Simulation summary

With HSE06-D3(BJ)//r2SCAN+rVV10, we obtain for the etch step (*NH)SiF(CH3)2 + HF(g) → *NH2 + SiF2(CH3)2(g) (HF breaking the last Si-N back bond) on SiO₂(101) surface in the α-cristobalite phase with a silanol number of 4.9 OH/nm² (single silanols) (supercell cross-section 1.63 nm²) (remark: r2SCAN+rVV10 missed its lab check on barriers) an activation barrier relative to the adsorbed reactants of 0.63 eV, a TS energy relative to isolated reactants of 0.29 eV and an activation energy of the reverse reaction starting from the adsorbed products of 1.23 eV. Calculations on the reaction O-H* + O-Mg(C5H5)* → (O)2Mg* + CpH (later ligand exchange; following O-H* + MgCp2 → O-Mg(C5H5)* + CpH; the grafted Mg is bonded to two O and one OH of the surface) on hydroxylated m-HfO₂(1̄11) with 2.3 terminal and 2.3 bridging OH per nm² (slab area 1.31 nm² per cell) with rev-vdW-DF2//r2SCAN+rVV10 (remark: r2SCAN+rVV10 missed its lab check on barriers) yield an E_a of 1.05 eV, a reverse barrier height measured from the adsorbed product state of 0.02 eV and an overall energy barrier including desorption (largest rise from any state to a subsequent one) of 2.18 eV. With RPBE//r2SCAN+rVV10, we obtain for the etch step *GaBr2 + HBr(g) → *GaBr2-Br + H (on 1 As), where Br is shared with In (HBr splitting its H-Br bond; once the site has reacted with 2 HBr) on unpassivated In₀.₅Ga₀.₅As(110) surface (supercell cross-section 1.46 nm²) (remark: not checked against measurements; the alloy is an ordered stand-in; the molecule first splits at other atoms) an E_a from an intermediate of 0.91 eV, a TS energy relative to isolated reactants of 0.31 eV and a reverse barrier from an intermediate of 1.15 eV. With r2SCAN+rVV10, we obtain for the etch step *Al + *OH + HI(g) → *Al-I + H2O(g) (HI turning OH into H2O) on hydroxylated α-Al₂O₃(11̄02) (4.1 nm⁻² terminal OH, 4.1 nm⁻² bridging OH) (supercell cross-section 1.22 nm²) (remark: not checked against measurements; no saddle was found) a barrier height above the first point on the reaction path of 0.00 eV. Calculations on the reaction Sb(CH3)3(g) → Sb(CH3)2* + CH3* (dissociative adsorption; Sb(CH3)2 goes to the As atom and CH3 to the Ga atom) at two bonded surface atoms (bare Ga and bare As) on adsorbate-free GaAs(110) (periodic surface cell, 1.35 nm²) with r2SCAN+rVV10 (remark: this method missed its lab check on barriers; a higher saddle may lie on the way) yield an activation barrier relative to the adsorbed state of 1.84 eV, an E_TS relative to separated reactants of 0.70 eV and a backward reaction barrier of 2.06 eV. With r2SCAN+rVV10, we obtain for the reaction Zr(NEtMe)4 → Zr(NEtMe)3* + NEtMe* (dissociative adsorption) on bare p(2×2)-reconstructed Si(100) with tilted dimers (slab area 1.18 nm² per cell) (remark: this method missed its lab check on barriers; a higher saddle may lie on the way; crowded by its periodic images; the saddle covers only a later part of the step) an energy barrier relative to the adsorbed reactants of 1.40 eV and a TS energy relative to isolated reactants of -2.92 eV. With HSE06-D3(BJ)//r2SCAN+rVV10, we obtain for the reaction O-H* + Si2Cl6 → O-Si(SiCl3)Cl2* + HCl (first ligand exchange; SiCl3 = trichlorosilyl) on Ge(100)-(2×1), OH + H on every dimer, non-alternating (all OH on the same side of the dimer row) (periodic surface cell, 1.28 nm²) (remark: r2SCAN+rVV10 missed its lab check on barriers; a barrierless path may exist; a lower path may exist) an activation barrier relative to the adsorbed state of 0.33 eV, an E_TS relative to separated reactants of -0.54 eV, a reverse reaction barrier relative to the adsorbed product state of 0.56 eV and an overall energy barrier including desorption (largest rise from any state to a later one) of 0.33 eV. Calculations on the etch step HF(g) → F (on 1 Zn) + H (on 1 S), with the surface's Zn-S parted (HF splitting its H-F bond, starting over Zn and S) on clean zb ZnS(110) slab (1.22 nm^2 surface supercell) with RPBE//r2SCAN+rVV10 (remark: not checked against measurements) yield an activation barrier relative to the adsorbed state of 0.85 eV and a transition state energy with respect to the separated reactants of 0.61 eV. Calculations on the etch step (*N)Si(OH)3 + H2O(g) → *NH + Si(OH)4(g) (H2O breaking the last Si-N back bond, with a neighbouring group of the surface as the proton's relay; once the site has reacted with 2 H2O) on (0001) surface of β-Si₃N₄ terminated by NH₂ (6.0 nm⁻²) and NH (6.0 nm⁻²) (supercell cross-section 1.50 nm²) with RPBE//r2SCAN+rVV10 (remark: r2SCAN+rVV10 missed its lab check on barriers; a lower path may exist) yield an activation barrier relative to the adsorbed reactants of 1.40 eV, a TS energy relative to isolated reactants of 1.13 eV and an activation energy of the reverse reaction starting from the adsorbed products of 2.19 eV. With r2SCAN+rVV10, we obtain for the etch step (*Si)2Si(OH)2 + H2O(g) + H2O(g) → (*Si)Si(OH)3 + *SiH + H2O(g) (H2O breaking the Si-Si back bond, with a second H2O as the proton's relay; once the site has reacted with 1 H2O) on Si₀.₅Ge₀.₅(100)-(2×1):H (one H per dimer atom) (reacting Si initially bonded to two O (1.64, 1.65 Å) and two Si (2.36, 2.36 Å), breaking the 2.36 Å bond, cell area 1.22 nm²) (remark: this method missed its lab check on barriers; one random arrangement of the alloy) an activation barrier relative to the adsorbed reactants of 1.46 eV, a TS energy relative to isolated reactants of 0.35 eV and an activation energy of the reverse reaction starting from the adsorbed products of 1.57 eV. With ωB97M-V//r2SCAN+rVV10, we obtain for the reaction Ga(C2H5)3(g) → Ga(C2H5)2* + C2H5* (dissociative adsorption) at two atoms of one trimer (bare As and bare As) on clean (111)B surface of InAs with 2×2 reconstruction (periodic surface cell, 1.92 nm²) (remark: r2SCAN+rVV10 missed its lab check on barriers) an activation barrier relative to the adsorbed state of 1.64 eV, an E_TS relative to separated reactants of 0.68 eV and an overall reaction barrier, maximum energy rise from any state to a subsequent state of 1.64 eV. With HSE06-D3(BJ)//r2SCAN+rVV10, we obtain for the reaction O-H* + SnH4 → O-SnH3* + H2 (first ligand exchange) on hydroxylated rutile SnO2(110), with 4.7 terminal OH and 4.7 bridging OH per nm² (1.29 nm² cell) (remark: r2SCAN+rVV10 missed its lab check on barriers; sensitive to the slab's thickness) an activation barrier relative to the adsorbed state of 1.12 eV, an E_TS relative to separated reactants of 0.73 eV, a reverse reaction barrier relative to the adsorbed product state of 0.99 eV and an overall energy barrier including desorption (largest rise from any state to a later one) of 1.12 eV. With r2SCAN+rVV10, we obtain for the reaction Br* + H* → HBr (ligand's removal by adsorbed hydrogen; following HBr → Br* + H*) on Co(0001) surface, no adsorbates or surface termination groups (periodic surface cell, 0.84 nm²) (remark: not checked against measurements; a higher saddle may lie on the way; a lower path may exist) an activation energy E_a of 2.21 eV, a reverse reaction barrier relative to the adsorbed product state of 0.01 eV and an overall energy barrier including desorption (largest rise from any state to a later one) of 2.57 eV. With HSE06-D3(BJ)//r2SCAN+rVV10, we obtain for the reaction CH3* + H* → CH4(g) (recombinative desorption) at neighbouring atoms of two dimers in one row (Ge-CH3 and Sn-H) on otherwise clean germanium (001)-(2×1) surface (periodic surface cell, 2.56 nm²) (remark: r2SCAN+rVV10 missed its lab check on barriers) an activation energy E_a of 2.56 eV and a reverse reaction barrier relative to the adsorbed product state of 2.26 eV. With rev-vdW-DF2//r2SCAN+rVV10, we obtain for the etch step *WO + *Cl → WOCl(g) (the W is an adatom, and takes Cl from the terrace) on Cl-covered W(110) (0.9 Cl atoms per nm² on the terrace) (1.13 nm^2 surface supercell) (remark: not checked against measurements; a higher saddle may lie on the way; the saddle may be that of another motion) an energy barrier of 0.20 eV and an activation energy of the reverse reaction, measured from the adsorbed products of 0.75 eV. Calculations on the ligand transfer F* + BBr3 → Br* + BFBr2, which hands Br to a top Li atom (originally bonded to 5 F) on LiF(100) (1.18 nm^2 surface supercell) with RPBE//r2SCAN+rVV10 (remark: r2SCAN+rVV10 missed its lab check on barriers; a lower path may exist; the saddle may be that of another motion) yield a forward activation energy, relative to the initial state (IS) of 0.25 eV, a transition state energy with respect to the separated reactants of 0.52 eV and an activation energy of the reverse reaction, measured from the adsorbed products of 0.49 eV.